Simulation summary

Crystal	Symmetry	Theory	Lowest zone-centre optic mode frequency (negative when imaginary) [cm-1]	Average κ_L at room temperature [W/(m·K)]	Lattice contribution to the thermal conductivity normal to the c axis at room temperature [W/(m·K)]	Isotropic average of the lattice thermal conductivity tensor at room temperature in the absence of isotopic disorder [W/(m·K)]
Mg5S4Se	I4/mmm	GGA-PBEsol	76.37	8.290	9.732	8.491